DFT results

At the HSE06-D3//r2SCAN+rVV10 level, [AlMe2(OiPr)]2 adsorbed on α-cristobalite SiO2(101) with 4.9 single silanols per nm² (adsorbed as the whole molecule, 0.61 per square nanometre) (remark: the same calculation in r2SCAN+rVV10 missed its lab check) shows an adsorption energy (negative if bound) of -1.00 eV.